Within harmonic transition-state theory on rev-vdW-DF2, the reaction P2* → 2 P* on Al/Sc-terminated Al3Sc(111) (remark: this method missed its lab check on barriers) is found to have a log10 of the forward rate constant in s⁻¹ (200 °C) of 8.0, a log10 of the forward rate constant in s⁻¹ (300 °C) of 8.8, a log10 of the forward rate constant in s⁻¹ (400 °C) of 9.4 and a log10 of the backward rate constant in s⁻¹ (300 °C, per site at unit coverages) of 4.0.

Within harmonic transition-state theory on r²SCAN+rVV10//rev-vdW-DF2, CCHCCHCO* dissociation into CHCCHC* and CO* on Ru(0001) (remark: the same calculation in rev-vdW-DF2 missed its lab check on barriers) is found to have a log10 of the forward rate constant in s⁻¹ (200 °C) of 3.4, a log10 of the forward rate constant in s⁻¹ (300 °C) of 5.3, a log10 of the forward rate constant in s⁻¹ (400 °C) of 6.6 and a log10 of the backward rate constant in s⁻¹ (300 °C, per site at unit coverages) of -0.5.

Within harmonic transition-state theory on rev-vdW-DF2, the reaction RhCl3* + AlCl2* → AlCl3* + RhCl2* on Al/Rh-terminated RhAl(110) (remark: this method missed its lab check on barriers; the path may rise further; only an estimate, as no saddle converged) is found to have a log10 of the forward rate constant in s⁻¹ (200 °C, per site at unit coverages) of 8.1, a log10 of the forward rate constant in s⁻¹ (300 °C, per site at unit coverages) of 8.8, a log10 of the forward rate constant in s⁻¹ (400 °C, per site at unit coverages) of 9.3 and a log10 of the backward rate constant in s⁻¹ (300 °C, per site at unit coverages) of 2.7.

Within harmonic transition-state theory on r²SCAN+rVV10//rev-vdW-DF2, *TiF₄ + *AlH₂ → *AlH₂F + *TiF₃ on Al-terminated Al₃Ti(110) (remark: the same calculation in rev-vdW-DF2 missed its lab check on barriers; the saddle has no imaginary mode on a rigid slab) is found to have a log10 of the forward rate constant in s⁻¹ (200 °C, per site at unit coverages) of 6.5, a log10 of the forward rate constant in s⁻¹ (300 °C, per site at unit coverages) of 7.6 and a log10 of the forward rate constant in s⁻¹ (400 °C, per site at unit coverages) of 8.4.

Within harmonic transition-state theory on optB88-vdW//rev-vdW-DF2, the reaction cyclo[C(CF3)CHC(CF3)OSiHO]* → cyclo[C(CF3)CHC(CF3)OSiO]* + H* on Ir(211) (remark: the same calculation in rev-vdW-DF2 missed its lab check on barriers; the saddle is mainly another motion than the bond's breaking) is found to have a log10 of the forward rate constant in s⁻¹ (200 °C) of 8.6, a log10 of the forward rate constant in s⁻¹ (300 °C) of 9.4, a log10 of the forward rate constant in s⁻¹ (400 °C) of 9.9 and a log10 of the backward rate constant in s⁻¹ (300 °C, per site at unit coverages) of 3.9.

CpAl(N(CH₃)₂)(ads) → Al(N(CH₃)₂)(ads) + Cp(ads) on the Al/Ni-terminated (110) surface of NiAl was studied in harmonic transition-state theory on RPBE//rev-vdW-DF2 (remark: no saddle was found on the path), where its log10 of the forward rate constant in s⁻¹ (200 °C) equals 4.8, its log10 of the forward rate constant in s⁻¹ (300 °C) equals 6.5, its log10 of the forward rate constant in s⁻¹ (400 °C) equals 7.7 and its log10 of the backward rate constant in s⁻¹ (300 °C, per site at unit coverages) equals 10.5.

the formation of Mo(HBr)(NH)Br₂* from Mo(NH₂)Br₃* on the Mo/N-terminated (001) surface of β-Mo₂N was studied in harmonic transition-state theory on optB88-vdW//rev-vdW-DF2 (remark: the same calculation in rev-vdW-DF2 missed its lab check on barriers), where its log10 of the forward rate constant in s⁻¹ (200 °C) equals -15.3, its log10 of the forward rate constant in s⁻¹ (300 °C) equals -10.2, its log10 of the forward rate constant in s⁻¹ (400 °C) equals -6.5 and its log10 of the backward rate constant in s⁻¹ (300 °C) equals 8.3.

Within harmonic transition-state theory on RPBE//rev-vdW-DF2, CH₃CHNCH₃(a) → CH₃CNCH₃(a) + H(a) on the Cu(111) facet (remark: the reactant is unbound in this method, so this means little) is found to have a log10 of the forward rate constant in s⁻¹ (200 °C) of 2.1, a log10 of the forward rate constant in s⁻¹ (300 °C) of 4.0 and a log10 of the forward rate constant in s⁻¹ (400 °C) of 5.3.

the reaction hfac* + CH3OH* → Hhfac* + CH3O* on Rh(111) (Hhfac: hexafluoroacetylacetone (enol), hfac: hexafluoroacetylacetonate) was studied in harmonic transition-state theory on optB88-vdW//rev-vdW-DF2 (remark: the same calculation in rev-vdW-DF2 missed its lab check on barriers; a lower minimum lies just before the saddle; no saddle was found on the path), where its log10 of the forward rate constant in s⁻¹ (200 °C, per site at unit coverages) equals 11.2, its log10 of the forward rate constant in s⁻¹ (300 °C, per site at unit coverages) equals 11.4 and its log10 of the forward rate constant in s⁻¹ (400 °C, per site at unit coverages) equals 11.6.

the reaction CHCHC* → C2H2* + C* on Si-terminated hexagonal MoSi2(10-11) was studied in harmonic transition-state theory on optB88-vdW//rev-vdW-DF2 (remark: the same calculation in rev-vdW-DF2 missed its lab check on barriers; the saddle has no imaginary mode on a rigid slab; the barrier may be too low, as DFT didn't follow the whole path), where its log10 of the forward rate constant in s⁻¹ (200 °C) equals -3.9, its log10 of the forward rate constant in s⁻¹ (300 °C) equals -0.8, its log10 of the forward rate constant in s⁻¹ (400 °C) equals 1.3 and its log10 of the backward rate constant in s⁻¹ (300 °C, per site at unit coverages) equals 0.7.

the reaction CHC* → CH* + C* on Mo(111) was studied in harmonic transition-state theory on rev-vdW-DF2 (remark: this method missed its lab check on barriers), where its log10 of the forward rate constant in s⁻¹ (200 °C) equals -1.1, its log10 of the forward rate constant in s⁻¹ (300 °C) equals 1.5, its log10 of the forward rate constant in s⁻¹ (400 °C) equals 3.2 and its log10 of the backward rate constant in s⁻¹ (300 °C, per site at unit coverages) equals 4.9.

Within harmonic transition-state theory on rev-vdW-DF2, the elementary step *W((CH₃)₃CN)(N(CH₃)₂) → *W(N(CH₃)₂) + *(CH₃)₃CN over W(110) (remark: this method missed its lab check on barriers; an earlier saddle may be higher; the saddle is mainly another motion than the bond's breaking) is found to have a log10 of the forward rate constant in s⁻¹ (200 °C) of 6.5, a log10 of the forward rate constant in s⁻¹ (300 °C) of 7.6, a log10 of the forward rate constant in s⁻¹ (400 °C) of 8.3 and a log10 of the backward rate constant in s⁻¹ (300 °C, per site at unit coverages) of 8.4.

the reaction AlCpI2* → AlI2* + (Cp)* on Al-terminated θ-CuAl2(001) was studied in harmonic transition-state theory on rev-vdW-DF2 (remark: this method missed its lab check on barriers; an adsorbate has partly split), where its log10 of the forward rate constant in s⁻¹ (200 °C) equals 6.5, its log10 of the forward rate constant in s⁻¹ (300 °C) equals 7.2 and its log10 of the forward rate constant in s⁻¹ (400 °C) equals 7.7.

the reaction Si2H6* + I* → SiH3SiH2* + HI* on Si-terminated HfSi(210) (axes b < c < a) was studied in harmonic transition-state theory on RPBE//rev-vdW-DF2, where its log10 of the forward rate constant in s⁻¹ (200 °C, per site at unit coverages) equals -1.2, its log10 of the forward rate constant in s⁻¹ (300 °C, per site at unit coverages) equals 1.5, its log10 of the forward rate constant in s⁻¹ (400 °C, per site at unit coverages) equals 3.3 and its log10 of the backward rate constant in s⁻¹ (300 °C, per site at unit coverages) equals 8.7.

the reaction SiH3SiH2* → SiH3* + SiH2* on Si-terminated tetragonal WSi2(112) was studied in harmonic transition-state theory on optB88-vdW//rev-vdW-DF2 (remark: the same calculation in rev-vdW-DF2 missed its lab check on barriers; no saddle, as the path falls straight to the products), where its log10 of the forward rate constant in s⁻¹ (200 °C) equals 6.6, its log10 of the forward rate constant in s⁻¹ (300 °C) equals 7.5, its log10 of the forward rate constant in s⁻¹ (400 °C) equals 8.2 and its log10 of the backward rate constant in s⁻¹ (300 °C, per site at unit coverages) equals 3.6.

Within harmonic transition-state theory on RPBE//rev-vdW-DF2, CH₃I* → CH₃* + I* on N/Ti-terminated TiN(100) (remark: the reactant is unbound in this method, so this means little) is found to have a log10 of the forward rate constant in s⁻¹ (200 °C) of 9.3, a log10 of the forward rate constant in s⁻¹ (300 °C) of 9.9 and a log10 of the forward rate constant in s⁻¹ (400 °C) of 10.3.

the reaction C6H6* → cyclo[CCHCHCHCHCH]* + H* on Ru/Si-terminated CsCl-type RuSi(110) was studied in harmonic transition-state theory on optB88-vdW//rev-vdW-DF2 (remark: the same calculation in rev-vdW-DF2 missed its lab check on barriers; the barrier may be too low, as DFT didn't follow the whole path), where its log10 of the forward rate constant in s⁻¹ (200 °C) equals 3.4, its log10 of the forward rate constant in s⁻¹ (300 °C) equals 5.2, its log10 of the forward rate constant in s⁻¹ (400 °C) equals 6.5, its log10 of the backward rate constant in s⁻¹ (300 °C, per site at unit coverages) equals 6.7 and its log10 of the reaction probability per collision from the gas (300 °C) equals -6.2.

the reaction SiF4* → SiF3* + F* on Si-terminated Mo3Si(110) was studied in harmonic transition-state theory on r²SCAN+rVV10//rev-vdW-DF2 (remark: the same calculation in rev-vdW-DF2 missed its lab check on barriers), where its log10 of the forward rate constant in s⁻¹ (200 °C) equals 3.4, its log10 of the forward rate constant in s⁻¹ (300 °C) equals 4.8, its log10 of the forward rate constant in s⁻¹ (400 °C) equals 5.8, its log10 of the backward rate constant in s⁻¹ (300 °C, per site at unit coverages) equals 2.7 and its log10 of the reaction probability per collision from the gas (300 °C) equals -7.9.

Within harmonic transition-state theory on r²SCAN+rVV10//rev-vdW-DF2, the dissociation of SiI₃OC(CH₃)(CHC(CH₃)(O))* into acac* and SiI₃* on Si-terminated IrSi(011) (b < a < c setting) (acac: acetylacetonate) (remark: the same calculation in rev-vdW-DF2 missed its lab check on barriers; a lower, chelated state may have been missed; only an estimate, as no saddle converged; further bonds break past the saddle) is found to have a log10 of the forward rate constant in s⁻¹ (200 °C) of 2.0, a log10 of the forward rate constant in s⁻¹ (300 °C) of 3.8 and a log10 of the forward rate constant in s⁻¹ (400 °C) of 5.1.

the reaction Co(Cp)* → Co* + (Cp)* on Al/Co-terminated CoAl(110) was studied in harmonic transition-state theory on r²SCAN+rVV10//rev-vdW-DF2 (remark: the same calculation in rev-vdW-DF2 missed its lab check on barriers; the energy of spin polarization is rev-vdW-DF2's; may be too high, as its change with spin is borrowed; a much lower path may exist; DFT didn't follow the whole path; the slab's lower magnetic state isn't used), where its log10 of the forward rate constant in s⁻¹ (200 °C) equals -2.6, its log10 of the forward rate constant in s⁻¹ (300 °C) equals 0.0 and its log10 of the forward rate constant in s⁻¹ (400 °C) equals 1.8.

Within harmonic transition-state theory on rev-vdW-DF2, the reaction CO2* → CO* + O* on Si-terminated CoSi2(111) precovered with 3.6 CO per nm² (A = 1.12 nm²) (remark: this method missed its lab check on clean surfaces' barriers) is found to have a log10 of the forward rate constant in s⁻¹ (200 °C) of 5.4, a log10 of the forward rate constant in s⁻¹ (300 °C) of 6.9, a log10 of the forward rate constant in s⁻¹ (400 °C) of 8.0 and a log10 of the backward rate constant in s⁻¹ (300 °C, per site at unit coverages) of 10.6.

Within harmonic transition-state theory on RPBE//rev-vdW-DF2, the reaction Ru(tmm)(CO)3* → Ru(CO)3* + tmm* on Al-terminated RuAl(100) (tmm: trimethylenemethane) (remark: DFT didn't follow the whole path) is found to have a log10 of the forward rate constant in s⁻¹ (200 °C) of 9.8, a log10 of the forward rate constant in s⁻¹ (300 °C) of 10.4, a log10 of the forward rate constant in s⁻¹ (400 °C) of 10.8, a log10 of the backward rate constant in s⁻¹ (300 °C, per site at unit coverages) of -15.6 and a log10 of the reaction probability per collision from the gas (300 °C) of -5.5.

Within harmonic transition-state theory on r²SCAN+rVV10//rev-vdW-DF2, RhF₆* + SiH₃* → RhF₅* + SiH₃F* on Si-terminated RhSi(011) (MnP-type, b < a < c) (remark: the same calculation in rev-vdW-DF2 missed its lab check on barriers; only an estimate, as no saddle converged) is found to have a log10 of the forward rate constant in s⁻¹ (200 °C, per site at unit coverages) of 5.2, a log10 of the forward rate constant in s⁻¹ (300 °C, per site at unit coverages) of 6.5, a log10 of the forward rate constant in s⁻¹ (400 °C, per site at unit coverages) of 7.4 and a log10 of the backward rate constant in s⁻¹ (300 °C, per site at unit coverages) of -11.0.

Within harmonic transition-state theory on rev-vdW-DF2, the reaction CH3I* → CH3* + I* on Si-terminated NbSi2(10-12) (remark: this method missed its lab check on barriers) is found to have a log10 of the forward rate constant in s⁻¹ (200 °C) of 6.3, a log10 of the forward rate constant in s⁻¹ (300 °C) of 7.4, a log10 of the forward rate constant in s⁻¹ (400 °C) of 8.2, a log10 of the backward rate constant in s⁻¹ (300 °C, per site at unit coverages) of -7.1 and a log10 of the reaction probability per collision from the gas (300 °C) of -2.2.